First-principles data

- amorphous InGaZnO4, O atom (bonded to 2 In and 2 Zn; 3.70 Å from the defect) at interstitial H (charge +1; as a hydroxyl; nearest metals Ga at 2.3 Å, In at 2.6 Å, Ga at 2.6 Å, Zn at 2.7 Å and Ga at 2.9 Å): r2SCAN (remark: not checked against measurements; a learned potential made the glass; without the cell's charged background, about 0.2 eV higher per unit of positive charge; with the core hole its sign may differ) initial-state O 1s core-level binding energy shift relative to the O average in the defect-free film 0.38 eV, initial-state contribution to the O 1s binding energy shift, referenced to the same atom with no defect present 0.16 eV